First-principles data

According to PBEsol on HSE06 geometries, La_Hf-S_O in monoclinic hafnium dioxide [P21/c, monoclinic] (charge 0, spin 1/2, on the O site with 3 Hf at a mean 2.08 Å, about C1 symmetry, nucleus: O with 3 Hf at 2.10 to 2.15 Å, 2.55 Å from the atom with the most spin) (remark: this charge is never the stable one) has an isotropic hyperfine parameter a for ¹⁷O of -8.63 MHz, an anisotropic ¹⁷O hyperfine coupling constant b (A∥ = a + 2b) of -8.05 MHz and a net unpaired spin inside the atomic Voronoi polyhedron of 0.052 electrons.

According to DD-PBE0 on HSE06 geometries, Mg on Al's site in θ-Al2O3 [C2/m] (charge +1, spin 1, on the Al site with 6 O at a mean 1.93 Å, about Cs symmetry, nucleus: O with 2 Al at 1.73 Å and 1 Mg at 1.94 Å, 2.82 Å from the atom with the most spin) has an isotropic hyperfine parameter a for ¹⁷O of -4.48 MHz, an anisotropic ¹⁷O hyperfine coupling constant b (A∥ = a + 2b) of -2.61 MHz, an oxygen-17 quadrupole coupling constant (QCC) of 3.22 MHz and a net unpaired spin inside the atomic Voronoi polyhedron of 0.039 electrons.

According to HSE06, Rh_Zr in monoclinic zirconium oxide (charge 0, spin 1/2, about C1 symmetry, nucleus: O with 1 Rh at 1.90 Å and 2 Zr at 2.10 to 2.19 Å, 1.9 Å from the atom with the most spin) has an isotropic hyperfine parameter a for ¹⁷O of -12.0 MHz, an anisotropic ¹⁷O hyperfine coupling constant b (A∥ = a + 2b) of -22.8 MHz, an oxygen-17 quadrupole coupling constant (QCC) of -5.43 MHz, an EFG asymmetry parameter η of 0.54, a net unpaired spin inside the atomic Voronoi polyhedron of 0.132 electrons and a net s-electron spin within the atom's projector augmented-wave sphere of 0.002 electrons.